{"formula": "P at the Σ7 symmetric tilt grain boundary of bcc Mo with boundary plane (321) and tilt axis [-111]", "case": "one solute atom per 0.93 nm²", "xc": "RPBE", "remark": "the same calculation in r2SCAN missed its lab check", "E_seg,min (from a bulk Mo substitutional site, negative if bound) [eV]": -1.52}